Within BEEF-vdW, anti-ThCr2Si2-type Gd2BiO2 (under uniaxial strain of +1% in the [001] direction, other dimensions fixed) is found to have an electronic density of states near the Fermi level (within about 0.2 eV) of 0.166 states/eV per atom, a DOS spin polarization near EF of -20.64 %, a maximum spin magnetic moment on a single atom of 6.741 Bohr magnetons, an elastic strain energy of 0.362 meV/atom and an axial stress under uniaxial loading (tensile positive) of 0.875 GPa.

Within r2SCAN+rVV10, Zr5Co (P4/mmm, tetragonal) is found to have an electronic density of states near the Fermi level (within about 0.2 eV) of 1.041 states/eV per atom.

Within AM05, BaSr2CaPd (P4/mmm) is found to have an electronic density of states near the Fermi level (within about 0.2 eV) of 0.833 states/eV per atom.

CoMoCu (P4/nmm, tetragonal) was studied in r2SCAN meta-GGA, where its electronic density of states near the Fermi level (within about 0.2 eV) equals 0.702 states/eV per atom.

InSnBi (F-43m) (on the lattice of AgSnBi) was studied in DFT (PBEsol), where its electronic density of states near the Fermi level (within about 0.2 eV) equals 0.574 states/eV per atom and its Fermi velocity averaged over the Fermi surface equals 11.07 10⁵ m/s.

Within r2SCAN meta-GGA, Mg4NiRh (Cmmm, orthorhombic) (under biaxial strain of -3% in the (010) plane) is found to have an electronic density of states near the Fermi level (within about 0.2 eV) of 0.352 states/eV per atom, an elastic strain energy of 12.88 meV/atom and a mean in-plane stress σ∥ (positive = tensile) of -4.363 GPa.

Within DFT (PBEsol), TiRhNi2 (I4/mmm, tetragonal) is found to have an electronic density of states near the Fermi level (within about 0.2 eV) of 1.121 states/eV per atom, a Fermi velocity averaged over the Fermi surface of 1.885 10⁵ m/s, a DOS spin polarization near EF of -31.23 %, a modulus of rigidity (Hill average) of 98.14 GPa, a Hill Young's modulus EH of 256.8 GPa and an elastic constant C11 of 306.8 GPa.

Sc2SnSe (R-3m) was studied in HSE06 hybrid DFT, where its electronic density of states near the Fermi level (within about 0.2 eV) equals 0.629 states/eV per atom and its Fermi velocity averaged over the Fermi surface equals 3.397 10⁵ m/s.

CoB (Pnma, orthorhombic) (under biaxial strain of +1.6% in the (001) plane) was studied in DFT-LDA, where its electronic density of states near the Fermi level (within about 0.2 eV) equals 0.250 states/eV per atom.

HfMoS2Te2 (P-3m1, trigonal) was studied in HSE06 hybrid DFT, where its electronic density of states near the Fermi level (within about 0.2 eV) equals 0.349 states/eV per atom, its DOS spin polarization near EF equals 77.71 % and its maximum spin magnetic moment on a single atom equals 2.037 Bohr magnetons.

Within r2SCAN meta-GGA, La2AuGe (Fm-3m, cubic) is found to have an electronic density of states near the Fermi level (within about 0.2 eV) of 1.200 states/eV per atom, a Fermi velocity averaged over the Fermi surface of 2.449 10⁵ m/s, a polarization-averaged intraband plasma energy of 3.047 eV and a mean ρ0 × λ over crystal directions of 13.78 10⁻¹⁶ Ω m².

TiIrRhIn (I-4m2) was studied in r2SCAN+SOC, where its electronic density of states near the Fermi level (within about 0.2 eV) equals 0.292 states/eV per atom and its Fermi velocity averaged over the Fermi surface equals 6.379 10⁵ m/s.